DFT results

1. bare NiAl(110) surface, C atom (in CH3; bonded to 3 H, and to Al and 2 Ni of the surface) of reacted GaMe3 (split into C2H6Ga (on Ni) and CH3 (on Al and Ni)), coverage 1.08 per nm²: r2SCAN+rVV10 (remark: other products may be lower) C-H bond length (min) 1.10 Å, maximum C–H bond length 1.11 Å, adsorbate–surface C–Al bond length 2.16 Å, shortest C–Ni bond length to the surface 2.24 Å, longest C–Ni bond length to the surface 2.25 Å, height h above the top non-H atom of the adsorbate-free slab 1.6 Å
2. adsorbate-free Rh(111), C atom (bonded to 3 H and O) of intact adsorbed SiMe3(OMe), coverage 1.01 per nm²: r2SCAN+rVV10 C-H bond length (min) 1.09 Å, maximum C–H bond length 1.10 Å, internuclear distance of the carbon-oxygen bond 1.43 Å, height h above the top non-H atom of the adsorbate-free slab 2.8 Å
3. adsorbate-free Co(0001), C atom (bonded to 3 H and C) of intact adsorbed MeCHO, coverage 1.19 per nm²: r2SCAN+rVV10 C-H bond length (min) 1.09 Å, maximum C–H bond length 1.10 Å, C–C bond length 1.49 Å, height h above the top non-H atom of the adsorbate-free slab 2.9 Å
4. hydroxylated (-111) surface of monoclinic HfO2 with 2.3 terminal and 2.3 bridging OH groups per nm², C atom (in C9H24HfN3; bonded to 2 H, N and C; one of 3 alike) of the adsorbed product of the step O-H* + Hf(NEtMe)4 → O-Hf(NEtMe)3* + HNEtMe, coverage 0.76 per nm²: r2SCAN+rVV10 (remark: the product may have lower forms) C-H bond length (min) 1.09 Å, maximum C–H bond length 1.10 Å, internuclear distance of the carbon-nitrogen bond 1.48 Å, C–C bond length 1.52 Å, height h above the top non-H atom of the adsorbate-free slab 1.3 Å
5. adsorbate-free Mo(110), C atom (bonded to 3 H and N; one of 6 alike) of intact adsorbed HfCp(NMe2)3, coverage 0.89 per nm²: r2SCAN+rVV10 C-H bond length (min) 1.09 Å, maximum C–H bond length 1.12 Å, internuclear distance of the carbon-nitrogen bond 1.46 Å, height h above the top non-H atom of the adsorbate-free slab 2.8 Å
6. bare C54-TiSi2(001), C atom (bonded to 3 H and C) of intact adsorbed acetic acid, coverage 0.64 per nm²: r2SCAN+rVV10 (remark: the thin slab distorts; the surface is metastable, as it has a lower form) C-H bond length (min) 1.09 Å, maximum C–H bond length 1.10 Å, C–C bond length 1.50 Å, height h above the top non-H atom of the adsorbate-free slab 3.0 Å
7. In2O3(111) (bixbyite, clean surface), C atom (in C3H9Si; bonded to 3 H and Si; C-Si 1.88 Å) of the adsorbed product of the step SiMe3(NMe2) → SiMe3* + NMe2*, coverage 0.56 per nm²: r2SCAN+rVV10 (remark: the product may have lower forms) C-H bond length (min) 1.09 Å, maximum C–H bond length 1.10 Å, height h above the top non-H atom of the adsorbate-free slab 2.1 Å
8. α-cristobalite SiO2(101) slab with single (Q3) silanols at a coverage of 4.9 nm⁻², C atom (in C2H6Al; bonded to 3 H and Al; one of 2 alike) of the adsorbed product of the step O-SiMe3* + AlMe3 → O-AlMe2* + SiMe4 (earlier: SiMe3(NMe2) binds at O-H and loses NMe2 as HNMe2), coverage 0.61 per nm²: r2SCAN+rVV10 (remark: the product may have lower forms) C-H bond length (min) 1.09 Å, maximum C–H bond length 1.10 Å, internuclear distance of the carbon-aluminum bond 1.96 Å, height h above the top non-H atom of the adsorbate-free slab 1.9 Å
9. AlN(10-10) with coadsorbed NH2 and H, one on each first-layer Al and N atom, respectively, C atom (in CH3AlCl; bonded to 3 H and Al) of the adsorbed product of the step N-H* + AlMe2Cl → N-AlMeCl* + CH4, coverage 1.08 per nm²: r2SCAN+rVV10 (remark: the product may have lower forms) C-H bond length (min) 1.09 Å, maximum C–H bond length 1.10 Å, internuclear distance of the carbon-aluminum bond 1.97 Å, height h above the top non-H atom of the adsorbate-free slab 1.4 Å
10. amorphous Al2O3 with 7.2 F per nm², C atom (bonded to 3 H and In, and to Al of the surface) of intact adsorbed InMe3, coverage 0.90 per nm²: r2SCAN+rVV10 (remark: one small patch, and a learned potential made the glass; the surface is metastable, as it has a lower form; at best metastable, as a reacted form is lower; a bond of the surface opens) C-H bond length (min) 1.09 Å, maximum C–H bond length 1.10 Å, internuclear distance of the carbon-indium bond 2.52 Å, adsorbate–surface C–Al bond length 2.03 Å, height h above the top non-H atom of the adsorbate-free slab 0.6 Å
11. adsorbate-free W(110), C atom (in C5H16NSi2; bonded to 3 H and Si; one of 5 alike) of reacted SiMe3(NHSiMe3) (split into C5H16NSi2 (on W) and CH3 (on W)), coverage 0.88 per nm²: r2SCAN+rVV10 (remark: other products may be lower) C-H bond length (min) 1.09 Å, maximum C–H bond length 1.10 Å, internuclear distance of the carbon-silicon bond 1.90 Å, height h above the top non-H atom of the adsorbate-free slab 3.2 Å
12. (0001)-oriented β-Si3N4 with surface concentrations of 6.0 × 10¹⁴ NH2/cm² and 6.0 × 10¹⁴ NH/cm², C atom (in C3H7Cl2Si; bonded to 2 H and 2 C) of the adsorbed product of the step N-H* + Si(nPr)Cl3 → N-Si(nPr)Cl2* + HCl, coverage 0.67 per nm²: r2SCAN+rVV10 (remark: the product may have lower forms) C-H bond length (min) 1.09 Å, maximum C–H bond length 1.10 Å, length of the shortest carbon–carbon bond 1.52 Å, largest bonded C–C distance 1.53 Å, height h above the top non-H atom of the adsorbate-free slab 2.0 Å
13. (2×1)-reconstructed Si(100) surface with each dimer atom capped by one H, C atom (in C6H18N3Sn; bonded to 3 H and N; one of 6 alike) of the adsorbed product of the step Si-H* + Sn(NMe2)4 → Si-Sn(NMe2)3* + HNMe2, coverage 0.85 per nm²: r2SCAN+rVV10 (remark: the product may have lower forms) C-H bond length (min) 1.09 Å, maximum C–H bond length 1.10 Å, internuclear distance of the carbon-nitrogen bond 1.45 Å, height h above the top non-H atom of the adsorbate-free slab 4.5 Å
14. bare TiN(100) surface, C atom (bonded to 3 H and Al, and to Ti of the surface; one of 2 alike) of intact adsorbed AlMe3, coverage 0.86 per nm²: r2SCAN+rVV10 C-H bond length (min) 1.09 Å, maximum C–H bond length 1.10 Å, internuclear distance of the carbon-aluminum bond 2.02 Å, adsorbate–surface C–Ti bond length 2.62 Å, height h above the top non-H atom of the adsorbate-free slab 2.5 Å
15. adsorbate-free Ru(0001), C atom (bonded to 3 H and N; one of 2 alike) of intact adsorbed HNMe2, coverage 0.99 per nm²: r2SCAN+rVV10 C-H bond length (min) 1.09 Å, maximum C–H bond length 1.10 Å, internuclear distance of the carbon-nitrogen bond 1.47 Å, height h above the top non-H atom of the adsorbate-free slab 2.9 Å
16. bare Si0.5Ge0.5(100), with buckled dimers (p(2×2)), C atom (in C4H10Al; bonded to 3 H and C; one of 2 alike) of reacted AlEt3 (split into C4H10Al (on Ge) and C2H5 (on Si)), coverage 0.82 per nm²: r2SCAN+rVV10 (remark: one random arrangement of the alloy; other products may be lower) C-H bond length (min) 1.09 Å, maximum C–H bond length 1.10 Å, C–C bond length 1.53 Å, height h above the top non-H atom of the adsorbate-free slab 1.7 Å
17. clean NiSi(010) slab (Miller indices referred to the Pnma cell with b shortest), C atom (in C2H5Zn; bonded to 3 H and C) of reacted ZnEt2 (split into C2H5Zn (on Ni and Si) and C2H5 (on Si)), coverage 0.44 per nm²: r2SCAN+rVV10 (remark: the thin slab distorts; the surface is metastable, as it has a lower form; other products may be lower) C-H bond length (min) 1.09 Å, maximum C–H bond length 1.10 Å, C–C bond length 1.52 Å, height h above the top non-H atom of the adsorbate-free slab 3.2 Å
18. clean (100) facet of the cubic polymorph of TaN (distorted structure), C atom (in C3H9Si; bonded to 3 H and Si; C-Si 1.89 Å; one of 2 alike) of reacted SiMe3(NHSiMe3) (split into C3H10NSi (on Ta) and C3H9Si (on Ta)), coverage 0.65 per nm²: r2SCAN+rVV10 (remark: the thin slab distorts; the surface is metastable, as it has a lower form; other products may be lower) C-H bond length (min) 1.09 Å, maximum C–H bond length 1.10 Å, height h above the top non-H atom of the adsorbate-free slab 3.1 Å
19. bare GaAs(110) surface, C atom (bonded to 3 H and N; one of 2 alike) of intact adsorbed SiMe3(NMe2), coverage 0.74 per nm²: r2SCAN+rVV10 C-H bond length (min) 1.09 Å, maximum C–H bond length 1.10 Å, internuclear distance of the carbon-nitrogen bond 1.48 Å, height h above the top non-H atom of the adsorbate-free slab 1.6 Å
20. bare GaN(10-10), C atom (in C6H18HfN3; bonded to 3 H and N; one of 6 alike) of the adsorbed product of the step Hf(NMe2)4 → Hf(NMe2)3* + NMe2*, coverage 1.01 per nm²: r2SCAN+rVV10 (remark: the product may have lower forms) C-H bond length (min) 1.09 Å, maximum C–H bond length 1.10 Å, internuclear distance of the carbon-nitrogen bond 1.44 Å, height h above the top non-H atom of the adsorbate-free slab 4.9 Å
21. bare Ir(111), C atom (in C3H9Si; bonded to 3 H and Si; one of 3 alike) of the adsorbed product of the step SiHMe3 → SiMe3* + H*, coverage 0.98 per nm²: r2SCAN+rVV10 (remark: the product may have lower forms) C-H bond length (min) 1.09 Å, maximum C–H bond length 1.10 Å, internuclear distance of the carbon-silicon bond 1.88 Å, height h above the top non-H atom of the adsorbate-free slab 3.3 Å
22. bare a-InGaZnO4, C atom (bonded to 3 H and N; C-N 1.47 Å) of intact adsorbed (3-dimethylaminopropyl)dimethylindium, coverage 0.86 per nm²: r2SCAN+rVV10 (remark: one small patch, and a learned potential made the glass; partly dissociated, with a bond stretched by over 18%; at best metastable, as a reacted form is lower) C-H bond length (min) 1.09 Å, maximum C–H bond length 1.10 Å, height h above the top non-H atom of the adsorbate-free slab 3.9 Å
23. bare RuAl(110), C atom (bonded to 3 H and N; one of 4 alike) of intact adsorbed SiH2(NMe2)2, coverage 1.00 per nm²: r2SCAN+rVV10 (remark: at best metastable, as a reacted form is lower) C-H bond length (min) 1.09 Å, maximum C–H bond length 1.10 Å, internuclear distance of the carbon-nitrogen bond 1.46 Å, height h above the top non-H atom of the adsorbate-free slab 2.9 Å
24. CoSi2(111) without adsorbates, its outer trilayer consisting of one Co plane between two Si planes, C atom (bonded to 3 H and N; one of 8 alike) of intact adsorbed Sn(NMe2)4, coverage 0.91 per nm²: r2SCAN+rVV10 (remark: partly dissociated, with a bond stretched by over 18%; at best metastable, as a reacted form is lower) C-H bond length (min) 1.09 Å, maximum C–H bond length 1.10 Å, internuclear distance of the carbon-nitrogen bond 1.46 Å, height h above the top non-H atom of the adsorbate-free slab 2.5 Å